HSE06 gives HfTiAg (P4/mmm) (remark: doubtful: it includes the strain energy of another functional's geometry) an energy relative to the I4mm structure of 3.89 meV/atom.